Calculations on TlHg3Cd3SnAs3Se12 (space group R3) (temperature: 200) with r2SCAN+rVV10 yield a maximum directional lattice thermal conductivity at 200 K from the Boltzmann transport equation with r2SCAN of 0.39 W/mK, a lattice contribution to the thermal conductivity at 200 K (directional average, single isotope per element, r2SCAN + BTE) of 0.29 W/mK, a four-phonon scattering fraction for heat-carrying modes at 200 K from the Boltzmann transport equation with r2SCAN of 19.7 %, a thermal-conductivity-weighted median phonon mean free path at 200 K from r2SCAN BTE calculations of 6.6 nm, a r2SCAN phonon thermal conductivity in the a direction at 200 K from Boltzmann transport theory of 0.24 W/mK and a BTE-calculated b-direction phonon thermal conductivity κ<sub>ph</sub> at 200 K in r2SCAN of 0.24 W/mK.